DFT results

| formula | space group | functional | remark | ΔH_mix relative to Cd3SnS2Se2 (Pmm2) and Cd3SnS2Te2 (Pmm2) [meV per atom] |
|---|---|---|---|---|
| Cd3SnS2TeSe | Pmm2 | HSE06 | doubtful: it includes the strain energy of another functional's geometry | 9.098 |